crystal & symmetry & case & theory & result & lab value \\
\hline
cubic In$_2$Ge$_2$O$_7$ & - & S dopant on an O site (SO) (2-fold site), substituted fraction x = 1/28 & DFT-HSE06 & computed largest energy gap near the Fermi level 2.197 eV; computed electronic gap between occupied and empty levels 2.197 eV & undoped In2Ge2O7 (C2/m): band gap = 4.43 eV \\
Hf$_2$PdSb$_3$ & P-4m2, No. 115 & Au dopant on a Pd site (AuPd), substituted fraction x = 1/4 & DFT-PBEsol & energy of substitution 0.31 eV & - \\
Ti4Nb3 & P21/m & neutral Nb vacancy (site 2 of 3), 28-atom cell & vdW-DF3-opt1 & D(E) averaged from about 0.4 eV below to about 0.4 eV above E$_F$ 1.508 states/eV per atom & - \\
LaNiN & P42/mmc & O substituting for N, 1 in 8 & DFT-HSE06 & D(E) averaged from about 0.4 eV below to about 0.4 eV above E$_F$ 0.186 states/eV per atom & - \\